Simulation summary

compound  symmetry  system  theory  atomic volume [Å³/atom]
LiYBr4  P2/m  -1% axial strain in the [010] direction  r²SCAN+D3(BJ)  29
Sc6O  P-31m  -3.6% biaxial strain in the (0001) plane  MS1  20
Fe3Co2Ni7  C2  biaxially strained by +1% in the (001) plane  DFT-PBEsol  11
Mg6Rh2Pt  P-3m1  -  DFT-PBEsol  17
AuAg2In2  I4mm  -  DFT-r2SCAN  20
NbW2Mo3Co7  R3m  -  PET-OMat-S (machine-learned potential)  13
ScAg3As2O8  C2/m  biaxially strained by +0.8% in the (100) plane  MACE-MPA-0 (machine-learned potential)  14
GdPdGa  P-62m  -  DFT-r2SCAN  20